First-principles data

Formula	Space group	System	Theory	Electron work function [eV]
Au2Ti4N3	P-3m1	(0001) surface	r²SCAN	4.3
Sn<sub>7</sub>Co<sub>3</sub>	Im-3m	(111)-oriented surface, non-spin-polarized	r²SCAN	4.2